{"compound": "BaCo₂RuO₅", "space_group": "Cm, monoclinic", "method": "r²SCAN+U", "remark": "the magnetic order is undecided", "size of the spin polarisation at Fermi level [%]": 1}
{"compound": "ZrCoPd₂", "space_group": "Pm, monoclinic", "method": "r²SCAN", "remark": "the magnetic order is undecided", "size of the spin polarisation at Fermi level [%]": 24}
{"compound": "CaCoCrVSe₆", "space_group": "Cm, monoclinic", "method": "r²SCAN", "remark": "the magnetic order is undecided", "size of the spin polarisation at Fermi level [%]": 45}
{"compound": "AgPtAuO2", "space_group": "P2/m", "method": "r²SCAN", "remark": "the magnetic order is undecided", "size of the spin polarisation at Fermi level [%]": 17}